DFT results

| formula | space group | system | method | remark | result |
|---|---|---|---|---|---|
| Cd2HfTiO6 | No. 146 | -3% uniaxial strain along [0001] | PET-OMat-S (machine-learned potential) | - | strain energy Es 5.081 meV atom⁻¹; uniaxial tensile stress (negative in compression) -4.325 GPa |
| Sc3IrO6 | No. 148 | +1% biaxial strain in the (0001) plane, other dimensions held | r2SCAN meta-GGA | doubtful | strain energy Es 2.691 meV atom⁻¹ |
| TiBr2Cl | No. 38 | +0.5% biaxial strain in the (100) plane | r2SCAN+D3(BJ) | - | strain energy Es -0.073 meV atom⁻¹; mean in-plane stress (negative in compression) 0.138 GPa |
| MnFe2Ni8 | No. 12 | +3.6% uniaxial strain along [100], other dimensions held | MEAM (force field) | - | strain energy Es 11.38 meV atom⁻¹; uniaxial tensile stress (negative in compression) 8.502 GPa |